Computed values

Q: What does B3LYP-D4/C-PCM give for the intermediate in the aqueous cleavage of the W-O bond of WO2(OH)-OWO2OH (a cluster model of WO3) by HO2⁻ (keeping its O-O bond) (3 further explicit waters, etchant at 1 mol/L, a path on which the metal first binds the new group; at this point: with the bond whole and a new group other than water on the metal)?
A: The W–O distance to the leaving group is 1.935 Å.